LiSmGe in P-62m, #189 by r²SCAN => highest mode slope 7.4 cm-1/GPa, highest mode Gruneisen parameter 1.21, least Gruneisen parameter of modes from 50 cm-1 0.4, bulk modulus 60 GPa
nickel(II) selenate (NiSeO4) in Cmcm, #63 by r²SCAN+U => highest mode slope 2.8 cm-1/GPa, highest mode Gruneisen parameter 0.23, least Gruneisen parameter of modes from 50 cm-1 0.16, bulk modulus 78 GPa